Computed values

According to DFT-r2SCAN, a neutral Ge vacancy in Ti2SiGe (space group C2/m) (28-atom cell, from the pure elements) (remark: doubtful: the cell's symmetry or starting geometry may have kept it from a lower structure) has a formation energy of 1.78 eV. At the DFT-PBE level, a neutral Ba vacancy defect in ThCr2Si2-type Fe2BaAs2 (pure-element reservoirs, 25-atom supercell) (remark: doubtful) shows a formation energy of 2.54 eV. According to revTPSS, a neutral Mo vacancy in TaMoN2 (space group Pmm2) (32-atom cell, from the pure elements) (remark: doubtful: it includes the strain energy of another functional's geometry) has a formation energy of -0.07 eV. According to DFT-r2SCAN, a neutral Ti vacancy defect in cubic TiSrO3 (space group Pm-3m) (pure-element reservoirs, 40-atom supercell) (remark: doubtful: it includes the strain energy of another functional's geometry) has a formation energy of 16.13 eV. According to PET-OMat-S (machine-learned potential), a neutral Pd-on-Co antisite (site 2 of 5) in monoclinic PdCo5 (space group Cm) (palladium-rich, 36 atoms/cell) has a formation energy of 0.18 eV. At the DFT-PBE level, a neutral Si-on-Ge antisite (site 1 of 3) in Ge3Si3N8 (space group Cc) (28-atom cell, from the pure elements) shows a formation energy of -2.42 eV. At the PET-OMat-S (machine-learned potential) level, neutral interstitial H in β-ZrSi (space group Cmcm) (silicon-rich, 24 atoms/cell) shows a formation energy of 0.07 eV. At the DFT-PBE level, a neutral F interstitial in SnGe2Si7 (space group Cm) (30-atom cell, from the pure elements) shows a formation energy of -1.79 eV. According to GFN1-xTB (tight binding), a neutral native Rh interstitial in fcc Rh (pure-element reservoirs, 27-atom supercell) has a formation energy of 5.01 eV. According to SevenNet-0 (machine-learned potential), a neutral As-on-Fe antisite in tetragonal Fe2KAs2 (space group I4/mmm) (pure-element reservoirs, 25-atom supercell) has a formation energy of 0.67 eV. At the PET-OMat-S (machine-learned potential) level, a neutral B interstitial in WMoN2 (space group P3m1) (36-atom cell, from the pure elements) shows a formation energy of 0.12 eV. At the DFT-PBEsol level, a neutral Ti vacancy (site 4 of 6) in Zr2Ti3 (space group Cm) (30-atom cell, Ti-rich) shows a formation energy of 1.90 eV. At the DFT (LDA) level, a neutral S-on-W antisite in rhombohedral MoWS4 (space group R3m) (pure-element reservoirs, 24-atom supercell) (remark: doubtful: it includes the strain energy of another functional's geometry) shows a formation energy of 6.21 eV. According to vdW-DF-C09, neutral interstitial N in θ-CuAl2 (aluminum-rich, 24 atoms/cell) (remark: doubtful: it includes the strain energy of another functional's geometry) has a formation energy of -1.59 eV. According to DFT-PBEsol, neutral interstitial O in cubic Au (space group Fm-3m) (pure-element reservoirs, 27-atom supercell) (remark: doubtful: it includes the strain energy of another functional's geometry) has a formation energy of 1.15 eV. According to DFT (LDA), a neutral Se-on-S antisite (site 4 of 4) in trigonal MoTiS2Se2 (space group P3m1) (pure-element reservoirs, 36-atom supercell) (remark: doubtful: it includes the strain energy of another functional's geometry) has a formation energy of 0.61 eV. At the DFT-PBE level, a neutral Li-on-P antisite in LiPSe2 (space group Cc) (under +2.4% of biaxial strain in the (100) plane (on the ordered crystal's own axes), 32-atom cell, from the pure elements) shows a formation energy of -0.23 eV. At the DFT-PBEsol level, neutral interstitial N in L12 Al3Sc (scandium-rich, 32 atoms/cell) shows a formation energy of -0.71 eV. At the DFT (LDA) level, a neutral Bi vacancy defect in monoclinic TaBiS4 (space group Cm) (pure-element reservoirs, 36-atom supercell) (remark: doubtful: it includes the strain energy of another functional's geometry) shows a formation energy of 1.66 eV. According to r2SCAN+D4, a neutral Bi-on-Sb antisite in triclinic BiSbTe3 (space group P-1) (pure-element reservoirs, 30-atom supercell) (remark: doubtful: it includes the strain energy of another functional's geometry) has a formation energy of -0.30 eV. At the DFT (LDA) level, a neutral native Se interstitial in hexagonal MoWS2Se2 (space group P-6m2) (pure-element reservoirs, 24-atom supercell) shows a formation energy of 4.17 eV. At the PET-MAD-S 1.6 (machine-learned potential) level, a neutral Cu vacancy defect (site 3 of 3) in rhombohedral Sn2CuAu (space group R3) (pure-element reservoirs, 24-atom supercell) shows a formation energy of 0.36 eV. According to DFT-PBEsol, a neutral N vacancy (next to 3 Hf and 3 Zr) in Hf3Zr2N5 (space group C2/m) (30-atom cell, from the pure elements) (remark: doubtful: it relaxed to a cell whose proportions differ from the given one's by over 8%) has a formation energy of 3.61 eV. At the rev-vdW-DF2 level, a neutral Sb vacancy defect (site 2 of 2) in rhombohedral GeSb2S4 (space group R3m) (pure-element reservoirs, 28-atom supercell) shows a formation energy of 0.97 eV.